Calculated properties

r²SCAN gives PPdRu (P4/nmm, No. 129) an atomic volume of 14.6 Å³ per atom.

a learned potential, on a structure that the potential relaxed and DFT didn't gives Li<sub>9</sub>SiSn<sub>2</sub> (P-6m2, No. 187) a volume of the MLFF-optimized structure without DFT optimization of 16.34 Å³ per atom, an E<sub>f</sub> (MLIP energy and geometry, not DFT-relaxed) of -0.351 eV atom⁻¹ and a MLP-predicted formation energy with respect to competing phases for a structure relaxed by the MLP only, without DFT of 30 meV per atom.

r²SCAN gives GaInS<sub>4</sub>Si (I222, No. 23) an atomic volume of 25.8 Å³ per atom.

rev-vdW-DF2 gives AgAuBr<sub>2</sub>Cl<sub>2</sub> (P2<sub>1</sub>/c, No. 14) a crystal density of 5.65 g cm⁻³.